Relaxed structures from a DFT study of a C vacancy near the interface of nitrided SiO2 on the polar faces of 4H-SiC

They can include metastable forms and reference structures, such as a clean host or a free molecule. Learned potentials proposed many of the starting structures, and made any amorphous part.

A periodic cell (C165H6N26O124Si244, charge -2), relaxed in HSE06:
565
Lattice="10.6704 11.089 0 -11.524 11.089 0 -0.4669 -0.38 26.8402" pbc="T T T"
Si 5.183 7.784 0.39
C 3.298 7.281 0.454
C 0.194 7.904 0.638
C 7.569 11.73 0.596
C -3.529 11.777 0.567
C 1.615 13.128 0.73
C -9.474 13.151 0.73
C 2.861 18.368 0.723
C -0.219 19.013 0.716
C -4.768 6.494 0.769
N 5.418 9.52 0.836
C -1.38 14.005 0.828
C -0.965 2.887 0.867
C 1.226 5.046 0.865
N -2.731 8.764 0.908
N 8.385 8.756 0.941
N -5.69 9.552 0.899
N 2.459 10.228 0.925
N -0.545 10.944 0.911
C 0.796 16.128 0.891
N -0.969 22.031 0.937
N -8.638 10.236 0.968
N 4.59 12.42 0.961
N -6.503 12.461 0.954
N -4.408 14.7 1.006
N 6.673 14.657 1.013
N 3.776 15.341 1.001
N -7.301 15.372 0.985
N -2.266 16.885 1.042
N -1.86 5.799 1.063
C 6.304 6.567 1.067
Si -6.069 7.841 1.314
Si 2.019 8.513 1.256
Si -1.049 9.259 1.299
Si 7.091 9.925 1.318
Si -3.992 9.994 1.28
Si -1.782 12.202 1.33
Si -1.481 20.344 1.342
Si 2.996 5.546 1.369
Si -3.055 7.053 1.429
Si 4.158 10.675 1.377
Si -6.949 10.759 1.392
Si -9.937 11.406 1.378
Si 1.166 11.382 1.368
Si 9.304 12.176 1.362
Si 6.26 12.94 1.388
Si -4.83 13.01 1.383
Si 3.35 13.636 1.39
Si -7.734 13.7 1.388
Si 0.351 14.4 1.449
Si 2.528 16.58 1.448
Si 1.567 19.626 1.365
Si 0.782 3.326 1.45
Si -2.32 4.103 1.475
Si -0.153 6.225 1.472
Si -2.742 15.211 1.467
Si 5.423 15.833 1.461
Si -5.657 15.943 1.467
Si -0.591 17.315 1.504
Si -3.525 18.127 1.464
C 2.979 5.65 3.247
C -6.097 7.758 3.224
C 1.921 8.487 3.168
C -0.993 9.223 3.213
C 7.084 9.896 3.234
C -3.972 10.02 3.205
C -1.829 12.2 3.231
C -1.373 20.306 3.249
C 0.778 3.337 3.312
C -2.26 4.053 3.334
C -0.113 6.267 3.323
C -3.122 7.037 3.301
C 4.147 10.635 3.262
C -6.949 10.731 3.275
C 1.158 11.446 3.254
C -9.928 11.465 3.268
C 9.254 12.171 3.255
C -4.802 12.945 3.27
C 6.29 12.88 3.275
C 3.301 13.637 3.281
C -7.787 13.69 3.276
C 0.341 14.399 3.314
C -2.659 15.146 3.331
C -5.647 15.931 3.339
C 5.442 15.884 3.325
C 2.483 16.627 3.315
C -3.399 18.09 3.338
C 1.579 19.576 3.257
C -0.493 17.349 3.351
Si 0.712 9.715 3.849
Si 0.314 1.596 3.898
Si 2.519 3.895 3.888
Si -0.534 4.546 3.928
Si -3.53 5.303 3.938
Si 4.775 6.391 3.883
Si 1.62 6.783 3.869
Si -1.4 7.52 3.905
Si 6.701 8.037 3.936
Si -4.393 8.288 3.876
Si 3.666 8.84 3.875
Si -7.378 9.002 3.881
Si 8.814 10.413 3.875
Si -2.26 10.47 3.851
Si 5.841 11.135 3.899
Si -5.242 11.234 3.892
Si 2.881 11.891 3.894
Si -8.224 11.975 3.903
Si -0.112 12.671 3.891
Si -3.101 13.428 3.904
Si 7.983 13.399 3.912
Si 5.014 14.133 3.912
Si -6.079 14.222 3.913
Si 2.048 14.887 3.925
Si -0.954 15.63 3.941
Si -3.94 16.4 3.934
Si 4.175 17.129 3.92
Si 1.196 17.855 3.926
Si -1.771 18.599 3.947
Si 0.308 20.825 3.893
C 0.316 1.605 5.79
C 2.474 3.855 5.785
C -0.537 4.561 5.808
C -3.53 5.311 5.817
C 4.609 6.107 5.795
C 1.6 6.793 5.779
C -1.402 7.526 5.794
C -4.394 8.275 5.783
C 6.733 8.269 5.848
C -7.373 9 5.788
C 3.703 9.005 5.819
C 0.731 9.721 5.762
C -2.255 10.469 5.761
C 8.85 10.463 5.78
C -5.239 11.224 5.795
C 5.856 11.198 5.805
C 2.874 11.945 5.792
C -8.221 11.967 5.799
C -0.114 12.681 5.786
C -3.098 13.429 5.8
C 7.994 13.421 5.803
C -6.077 14.186 5.806
C 5.018 14.163 5.802
C 2.037 14.909 5.81
C -0.954 15.646 5.823
C -3.94 16.407 5.824
C 4.169 17.14 5.807
C 1.185 17.869 5.817
C -1.798 18.616 5.833
C 0.318 20.823 5.792
Si 0.764 3.34 6.394
Si -2.25 4.07 6.406
Si 2.912 5.589 6.383
Si -0.107 6.299 6.395
Si -3.108 7.04 6.417
Si -6.092 7.776 6.421
Si 5.011 7.796 6.448
Si 2.016 8.507 6.422
Si -0.97 9.246 6.402
Si -3.961 9.994 6.407
Si 7.147 9.977 6.426
Si -6.946 10.73 6.414
Si 4.142 10.71 6.422
Si 1.166 11.438 6.389
Si -9.926 11.459 6.402
Si -1.824 12.188 6.394
Si 9.279 12.184 6.397
Si 6.289 12.921 6.421
Si -4.809 12.952 6.418
Si -7.779 13.702 6.403
Si 3.313 13.668 6.41
Si 0.323 14.409 6.412
Si -2.678 15.167 6.411
Si -5.661 15.935 6.4
Si 5.438 15.895 6.424
Si 2.466 16.638 6.42
Si -0.531 17.381 6.426
Si -3.518 18.129 6.443
Si 1.595 19.596 6.428
Si -1.388 20.336 6.427
C -1.393 1.098 8.281
C 0.754 3.336 8.286
C -2.258 4.082 8.281
C -5.239 4.812 8.315
C 2.893 5.568 8.284
C -0.121 6.305 8.281
C -3.107 7.039 8.313
C -6.095 7.772 8.315
C 5.004 7.783 8.345
C -9.079 8.506 8.33
C 2.008 8.504 8.33
C -0.97 9.253 8.304
C -3.963 9.99 8.305
C 7.141 9.994 8.327
C -6.948 10.725 8.316
C 4.149 10.724 8.328
C 1.167 11.442 8.278
C -9.927 11.452 8.287
C -1.824 12.184 8.277
C -4.807 12.949 8.313
C 6.29 12.942 8.316
C -7.781 13.695 8.29
C 3.317 13.682 8.295
C 0.322 14.415 8.299
C -2.682 15.171 8.289
C -5.665 15.915 8.31
C 2.465 16.642 8.302
C -0.542 17.388 8.304
C -3.521 18.125 8.34
C -1.389 20.346 8.324
Si -0.987 2.834 8.857
Si -3.954 3.583 8.932
Si 1.183 5.097 8.875
Si -1.815 5.799 8.922
Si -4.815 6.539 8.939
Si 0.3 8.016 8.947
Si -2.676 8.768 8.933
Si -5.669 9.492 8.943
Si -11.627 10.981 8.938
Si -0.533 10.975 8.928
Si -3.529 11.716 8.93
Si 7.574 11.713 8.94
Si 4.581 12.446 8.942
Si -6.518 12.457 8.933
Si -9.474 13.168 8.881
Si 1.619 13.155 8.883
Si -1.421 13.919 8.864
Si -4.385 14.684 8.929
Si -7.367 15.422 8.936
Si 3.728 15.405 8.946
Si 0.751 16.175 8.892
Si -2.241 16.886 8.941
Si -5.24 17.635 8.949
Si -3.099 19.856 8.948
Si -7.799 7.272 8.956
Si 3.299 7.279 8.957
Si 5.432 9.496 8.96
Si -8.657 10.233 8.954
Si 2.44 10.226 8.953
Si -0.123 19.104 8.957
C -1 2.834 10.71
C 1.176 5.108 10.743
C 1.627 13.149 10.748
C -9.468 13.155 10.746
C -1.431 13.919 10.715
C -3.95 3.594 10.829
C -1.816 5.798 10.828
C -4.815 6.541 10.836
C -2.677 8.778 10.83
C -5.677 9.482 10.847
C -11.622 10.992 10.846
C -0.528 10.988 10.838
C -3.529 11.72 10.831
C 7.573 11.723 10.839
C -6.524 12.454 10.833
C 4.574 12.452 10.841
C -4.378 14.686 10.83
C 0.749 16.191 10.754
C -2.24 16.885 10.844
C -3.099 19.868 10.845
C -7.81 7.266 10.864
C 3.286 7.27 10.87
C 0.283 8.015 10.86
C 5.423 9.486 10.862
C -8.666 10.226 10.869
C 2.43 10.225 10.87
C -7.368 15.419 10.855
C 3.728 15.412 10.857
C -5.239 17.633 10.85
C -0.138 19.103 10.868
Si 0.743 3.336 11.134
Si 0.314 14.417 11.138
Si -1.378 1.145 11.434
Si -2.222 4.062 11.428
Si -3.099 7.045 11.424
Si -3.972 9.999 11.448
Si -1.808 12.229 11.43
Si -4.818 12.963 11.434
Si 6.282 12.96 11.438
Si -2.651 15.15 11.434
Si -3.524 18.135 11.437
Si -5.225 4.818 11.47
Si 2.852 5.541 11.485
Si -0.112 6.274 11.479
Si -6.104 7.749 11.487
Si 4.993 7.752 11.495
Si -9.104 8.492 11.486
Si 1.989 8.492 11.485
Si -0.974 9.279 11.469
Si 7.129 10 11.457
Si -6.95 10.726 11.458
Si 4.146 10.724 11.464
Si -9.924 11.485 11.499
Si 1.17 11.479 11.498
Si -7.811 13.692 11.455
Si 3.285 13.684 11.458
Si -5.651 15.911 11.476
Si 2.424 16.625 11.486
Si -0.538 17.361 11.489
Si -1.397 20.37 11.477
C 0.741 3.33 12.86
C 0.312 14.415 12.863
C -1.363 1.174 13.336
C -2.189 4.05 13.349
C -3.095 7.058 13.289
C -3.987 10.011 13.338
C 7.116 10.012 13.346
C -1.793 12.26 13.332
C -4.836 12.975 13.307
C 6.262 12.974 13.309
C -3.519 18.149 13.303
C -5.189 4.83 13.386
C 2.828 5.503 13.429
C -0.124 6.251 13.436
C -6.125 7.72 13.41
C 4.971 7.724 13.421
C -9.124 8.483 13.374
C 1.967 8.485 13.375
C -0.986 9.314 13.38
C -6.957 10.712 13.353
C 4.139 10.711 13.358
C -7.83 13.704 13.369
C 3.264 13.7 13.369
C -2.615 15.139 13.354
C -5.612 15.922 13.395
C 2.399 16.589 13.424
C -0.55 17.34 13.446
C -1.406 20.405 13.389
C -9.925 11.509 13.492
C 1.167 11.505 13.492
Si 0.364 1.843 13.885
Si -2.685 2.36 13.919
Si 2.216 3.738 13.877
Si -0.369 4.383 13.885
Si -3.431 5.331 13.908
Si -1.417 7.582 13.942
Si -7.409 8.982 13.926
Si 3.682 8.982 13.933
Si -2.295 10.557 13.94
Si 8.808 10.559 13.946
Si -5.268 11.254 13.942
Si 5.832 11.251 13.942
Si -0.065 12.928 13.886
Si -3.113 13.448 13.916
Si 1.787 14.823 13.877
Si -0.796 15.469 13.89
Si -3.853 16.422 13.92
Si -6.545 5.96 14.042
Si -4.394 8.263 13.958
Si 6.704 8.265 13.968
Si -8.184 11.982 14.003
Si 2.91 11.978 14.003
Si -6.098 14.221 13.987
Si 4.997 14.216 13.981
Si -1.841 18.673 13.954
Si 4.556 5.964 14.051
Si 1.567 6.733 14.08
Si -10.373 9.746 14.063
Si 0.715 9.744 14.063
Si 1.143 17.819 14.084
C 0.739 3.304 15.174
C 0.311 14.388 15.177
H -4.379 8.255 15.439
H 6.721 8.26 15.449
O -3.152 5.458 15.524
O -3.556 16.547 15.535
O -2.706 2.199 15.56
O -7.606 8.935 15.55
O 3.471 8.94 15.557
O -2.553 10.749 15.575
O 8.552 10.751 15.582
O -7.88 12.069 15.629
O 3.216 12.064 15.628
O -3.132 13.288 15.556
O 4.552 5.684 15.694
N -1.6 7.78 15.654
N -5.227 11.514 15.686
N 5.876 11.508 15.685
N 4.946 14.198 15.744
O 4.106 16.76 15.681
N -2.01 18.871 15.669
N 0.72 9.432 15.812
N -6.147 14.206 15.753
N 0.317 20.52 15.81
N 1.619 6.8 15.864
N 1.205 17.886 15.869
Si -3.606 11.858 16.182
Si 7.494 11.855 16.188
H 0.722 3.276 16.262
Si -8.964 8.44 16.283
Si 2.112 8.444 16.291
Si -6.467 12.571 16.293
Si 4.634 12.561 16.283
H 0.295 14.361 16.264
Si -2.126 6.33 16.414
Si -2.529 17.417 16.428
O -0.759 5.453 16.687
Si -0.637 8.779 16.686
Si -6.507 15.598 16.732
Si 4.575 15.586 16.718
O -1.161 16.542 16.707
Si -1.038 19.874 16.691
Si 0.587 6.264 17.169
Si 0.181 17.358 17.188
O -4.994 5.201 17.684
O -2.898 6.792 17.727
O 0.013 7.691 17.713
O -5.401 16.287 17.712
O -3.295 17.866 17.749
O -0.399 18.786 17.724
O -8.518 8.444 17.814
O 2.552 8.459 17.823
O -1.366 9.677 17.819
O -3.624 11.988 17.76
O 7.474 11.977 17.767
O -7.596 15.04 17.839
O 3.499 15.019 17.836
O -1.729 20.803 17.818
O -6.622 12.631 17.912
O 4.491 12.613 17.899
Si -4.246 6.371 18.496
Si -4.644 17.459 18.523
O 1.106 5.653 18.601
O 0.705 16.766 18.63
O -5.153 7.702 18.679
O 5.975 7.704 18.687
O -0.126 11.713 18.738
Si 3.572 13.67 18.744
O 0.264 0.69 18.825
Si -7.532 13.699 18.76
O -9.016 13.095 18.942
O 2.089 13.062 18.91
Si -1.094 10.486 19.186
Si 10.01 10.496 19.209
Si -8.644 8.88 19.347
O -5.061 10.36 19.312
O 6.009 10.366 19.322
Si -3.908 11.507 19.265
Si 7.186 11.49 19.272
Si 2.452 8.848 19.372
O -9.048 10.444 19.36
O 2.073 10.42 19.435
Si 1.283 11.832 19.531
Si -9.815 11.857 19.557
Si -5.571 8.864 19.73
Si 5.533 8.856 19.739
O 8.56 10.831 19.754
O -2.513 10.904 19.762
O -3.703 5.807 19.895
O -4.093 16.929 19.937
Si 0.62 6.375 20.013
O -7.161 8.815 19.971
O 3.944 8.76 19.975
Si 0.231 17.497 20.043
O -1.025 6.267 20.088
O 1.419 7.811 20.09
O -4.136 12.847 20.131
O 7.01 12.839 20.14
O 0.992 18.953 20.084
O -6.943 13.914 20.24
O 4.168 13.855 20.225
O -1.407 17.338 20.155
O -0.39 9.854 20.539
O -0.808 20.948 20.561
Si -2.347 5.559 20.74
Si -2.744 16.628 20.78
O -2.198 3.936 20.88
O -2.616 14.998 20.856
O -4.896 8.478 21.136
O 6.236 8.488 21.137
O 0.91 12.041 21.103
O -10.112 11.998 21.154
Si -3.196 2.74 21.348
Si -3.637 13.825 21.335
O 1.044 5.599 21.374
O 0.736 16.795 21.415
Si 4.684 13.712 21.75
Si -10.903 10.733 21.827
Si 0.179 10.751 21.795
Si -6.431 13.779 21.769
O -4.998 14.532 21.877
O 6.091 14.507 21.869
O -3.507 10.438 22.138
O 7.579 10.501 22.126
O -2.633 6.22 22.173
O -6.114 12.247 22.202
O 5.048 12.195 22.194
O -3.009 17.198 22.256
O -2.478 1.888 22.526
Si -4.518 9.241 22.494
Si 6.633 9.254 22.486
O -2.928 12.946 22.496
O 1.276 10.043 22.738
O -1.03 11.185 22.746
O 3.541 14.228 22.748
O -0.594 0.116 22.75
O -9.855 9.975 22.801
O -7.543 14.328 22.783
Si 1.003 5.778 22.981
Si -2.586 11.442 22.996
Si 8.521 11.463 23.009
Si 0.821 16.887 23.024
O 5.329 9.818 23.246
O -5.811 9.868 23.214
O 7.447 8.248 23.407
Si -3.45 6.639 23.48
O 1.39 7.266 23.463
O -3.82 8.198 23.462
O 1.377 15.467 23.519
Si -3.817 17.759 23.524
O 1.861 18.027 23.488
O 1.969 4.658 23.59
O -4.786 5.743 23.648
O 3.825 6.926 23.559
Si 4.873 11.332 23.557
Si -6.255 11.376 23.557
O -0.427 5.637 23.694
O -5.221 16.996 23.705
O -0.571 17.207 23.767
O -7.812 11.348 23.894
O 3.309 11.377 23.852
Si 2.727 14.766 24.029
Si 3.224 3.806 24.096
Si 2.05 10.422 24.113
Si -9.081 10.408 24.167
Si 4.929 6.181 24.486
Si 2.609 7.524 24.481
O -2.929 11.101 24.553
O 8.181 11.068 24.556
O -6.556 7.35 24.703
Si -5.857 5.891 24.841
O -2.575 6.516 24.807
Si -8.15 7.556 24.819
O 2.627 9.094 24.796
O 5.715 11.903 24.827
O -5.385 11.959 24.806
O 3.717 15.802 24.772
O -2.933 17.606 24.844
O 4.305 4.725 24.883
O -8.574 9.091 24.924
O -8.928 13.739 25.043
Si -1.129 5.931 25.127
O 1.096 11.24 25.114
O -10.021 11.294 25.119
O 2.201 13.646 25.064
Si -1.437 17.129 25.14
O -0.06 2.213 25.244
O -0.476 13.253 25.234
O -2.843 2.277 25.412
O -3.239 13.436 25.371
Si -3.922 11.946 25.541
O -1.558 15.546 25.486
O -1.326 4.418 25.647
O 5.053 7.328 25.617
Si 7.172 11.87 25.568
Si 1.429 1.72 25.699
Si 1.001 12.748 25.701
Si -1.405 2.844 25.907
O 2.403 6.721 25.897
Si -1.787 13.989 25.861
O -0.394 7.053 26.084
O -5.033 5.866 26.218
O 2.087 17.833 26.157
O -0.745 18.218 26.156
H 0.768 4.67 26.614
H 0.364 15.757 26.642
